{"compound": "CaCd2AsBi", "space_group": "P3m1, no. 156", "system": "at the lattice parameters of CaMg2AsBi", "method": "DFT (PBEsol)", "theoretical E_gap [eV]": 0.0}
{"compound": "ScGe2SbTe5", "space_group": "P3m1, no. 156", "system": "+3.6% axial strain in the [11-20] direction", "method": "rev-vdW-DF2", "⟨ε_⊥⟩ [%]": -0.978}